TaVN2 (P-6, hexagonal)
functional: PET-OMAD-S (machine-learned potential)
elastic tensor component C44: 176.8 GPa

InGa3Sb3As (P3m1)
functional: PET-OMAD-S (machine-learned potential)
elastic tensor component C44: 19.29 GPa
νH: 0.293
empirically predicted hardness HV: 3.476 GPa
vL (polycrystal): 3.756 km s⁻¹
aggregate shear-wave velocity VS: 2.034 km s⁻¹
θD from elastic constants: 221.2 K

MnFePtNi9 (P3m1, trigonal)
functional: MACE-MPA-0 (machine-learned potential)
elastic tensor component C44: 80.26 GPa

wurtzite indium monoarsenide
functional: GFN1-xTB (tight binding)
elastic tensor component C44: 11.25 GPa
νH: 0.373
empirically predicted hardness HV: 2.213 GPa
vL (polycrystal): 3.599 km s⁻¹
aggregate shear-wave velocity VS: 1.617 km s⁻¹
θD from elastic constants: 178.6 K
measured: InAs (F-43m): Poisson's ratio 0.28 (polycrystal), Knoop hardness 380 kgf/mm², or 3.73 GPa (25 g load, orientation-dependent), longitudinal speed of sound 4.28 km/s, transverse speed of sound 2.35 km/s; InAs (sphalerite, F-43m): Debye temperature 249 K (0 K)